Computed values

1. Zr2Pt3Si4 (Cmce): LDA density of states within about 0.4 eV of the Fermi level 0.358 states/eV per atom
2. ScTe4 (P4/mcc): PET-MAD-S 1.6 (machine-learned potential) elastic constant C44 8.94 GPa, Poisson's ratio (Hill average) 0.281, longitudinal speed of sound in a polycrystal 2.845 km/s, transverse speed of sound in a polycrystal 1.571 km/s, elastic Debye temperature 164.2 K
3. ScCu9Ga2 (R-3m), gallium-site indium, 1 in 8: r2SCAN substitution energy -0.19 eV
4. CsRbAuP (Ama2): PBEsol bulk modulus 20 GPa